Simulation summary

Ta3Te2 (I4/mmm) | vdW-DF3-opt2 | mass per unit volume: 11.92 g/cc | E_hull (compound itself excluded from the hull): 4 meV per atom | N(EF): 0.50 per eV per atom
MnFe4SiB2 (I4/mcm) | DFT-r2SCAN | mass per unit volume: 6.90 g/cc | E_hull (compound itself excluded from the hull): 30 meV per atom | atomization energy per atom: 5.14 eV/atom | N(EF): 0.49 per eV per atom
CdCN2 (cadmium cyanamide) (R-3m, #166) | DFT-r2SCAN | mass per unit volume: 4.80 g/cc | E_hull (compound itself excluded from the hull): -12 meV per atom | atomization energy per atom: 4.58 eV/atom
LaFeGe3 (I4mm) | DFT-r2SCAN | mass per unit volume: 7.13 g/cc | E_hull (compound itself excluded from the hull): 32 meV per atom | atomization energy per atom: 4.49 eV/atom | N(EF): 0.32 per eV per atom
Fe2CoGa (F-43m) | DFT-r2SCAN | mass per unit volume: 8.51 g/cc | E_hull (compound itself excluded from the hull): 70 meV per atom | atomization energy per atom: 4.33 eV/atom | N(EF): 0.69 per eV per atom
AlCrVC (P-3m1, #164) | DFT-r2SCAN | mass per unit volume: 5.07 g/cc | E_hull (compound itself excluded from the hull): 73 meV per atom | N(EF): 0.66 per eV per atom
BiNaGeTe3 (P3m1, #156) | r2SCAN+rVV10 | mass per unit volume: 6.25 g/cc | E_hull (compound itself excluded from the hull): 32 meV per atom | atomization energy per atom: 2.96 eV/atom
D019 InTi3 | DFT-r2SCAN | mass per unit volume: 5.96 g/cc | E_hull (compound itself excluded from the hull): 21 meV per atom | atomization energy per atom: 4.28 eV/atom | N(EF): 0.68 per eV per atom